Simulation summary

## orthorhombic Al2GeO4F2 (Pnma)
r²SCAN results
theoretical energy gap: 5.23 eV